Computed values

Rh8Co (I4/mmm), (110) surface, 11.3 Å film by r2SCAN+rVV10 (remark: not the ground state) => work function 5.01 eV
Mg2Ir3Zn3 (Amm2), (010) surface, 17.8 Å film by SCAN+rVV10 => work function 4.74 eV
RhPt₂B (Pmmn), (100) surface plane, film thickness 8.3 Å by r²SCAN (remark: doubtful: the cells may differ in a second way, such as a distortion that only some of them made, so their differences needn't come from the stated change) => work function 5.22 eV
HfPd2In (P4/mmm), (110) surface, 9.5 Å film by BEEF-vdW => work function 4.36 eV